Simulation summary

| formula | system | theory | remark | result |
|---|---|---|---|---|
| amorphous Ga-Zn-O with Ga:Zn = 1:5 | Zn atom (bonded to 5 O; to 4 O without the defect; 3.96 Å from the defect) at an O vacancy holding two H (charge 0; as two H on metals; the missing O was bonded to 2 Ga and 1 Zn; nearest metals Ga at 1.7 Å, Zn at 1.9 Å, Ga at 2.9 Å, Zn at 3.4 Å and Zn at 3.6 Å) | r²SCAN | not checked against measurements; a learned potential made the glass; includes a lasting rearrangement of the glass; with the core hole its sign may differ | initial-state Zn 1s binding-energy shift (relative to its element's mean in the defect-free film) -0.50 eV; initial-state Zn 1s binding-energy shift (relative to the same atom without the defect) -0.31 eV |
| a-InGaZnO (In:Ga:Zn = 2:2:1) | In atom (bonded to 5 O; 3.16 Å from the defect) at interstitial H (charge -1; as a hydroxyl; nearest metals Ga at 2.4 Å, In at 2.6 Å, In at 2.7 Å, In at 3.2 Å and In at 3.2 Å) | r²SCAN | not checked against measurements; a learned potential made the glass; metals trap two of the electrons, and in HSE06 such forms are almost never as stable as charge +1; includes a lasting rearrangement of the glass; without the cell's charged background, about 0.2 eV higher per unit of positive charge; with the core hole its sign may differ | initial-state In 1s binding-energy shift (relative to its element's mean in the defect-free film) -0.34 eV; initial-state In 1s binding-energy shift (relative to the same atom without the defect) 0.05 eV |